compound & symmetry & method & formation energy [eV/atom] \\
\hline
RuNiGeSi & Pm, monoclinic & SevenNet-0 (machine-learned potential) & -0.44 \\